We ran PBEsol on monoclinic CdHg3SSeTe2 (space group Cm) and found that its bulk elastic modulus is 48 GPa.

We ran PBEsol on monoclinic Cs5HBr3F (space group Cm) and found that its ΔH_f is -1.68 eV per atom.